Simulation summary

compound & system & method & remark & result \\
\hline
Ru(0001), with a quarter layer of O in hcp hollows (2×2) & C atom (in C2H5; bonded to 2 H and C, and to 2 Ru of the surface) of reacted RuCpEt(CO)2 (split into C7H5O2Ru (on Ru) and C2H5 (on Ru)), coverage 0.99 per nm² & RPBE ΔSCF on r2SCAN+rVV10 geometries & its lab check passed, but had no case like this; other products may be lower & core-level C 1s binding energy (from the Fermi level, calibrated to one measured line) 283.75 eV \\
the aqueous cleavage of the B-O bond of [B(OH)F2-OSiH3]⁻ (a cluster model of borosilicate glass) by acid hydrolysis with H3O⁺ & 3 further explicit waters, etchant at 1 mol/L, dissociative path & B3LYP-D4/C-PCM & this method missed its lab check; rough, as its top isn't a saddle & Gibbs energy rise at 25 °C (between the two points that set ωB97M-V's barrier) 51.0 kJ/mol \\
HfO2:(La,F) in the polar Pca2₁ phase, 6.25% cation-site La and 3.12% anion-site F & stress-free, one quasi-random Hf30La2O62F2 cell, lowest unconstrained path found for polarization reversal in 32 formula units & r2SCAN+rVV10 & not checked against measurements & switching barrier 52.6 meV per formula unit \\
oxygen vacancy in amorphous In–Zn–O (In:Zn = 5:1) & 174-atom sample no. 3, Fermi level at the conduction band minimum, against ½O2 & DD-PBE0 & a learned potential made the glass; not checked against measurements; corrected for the glass's own relaxation & lowest formation energy plus long-range migration barrier (charge +2) 2.86 eV \\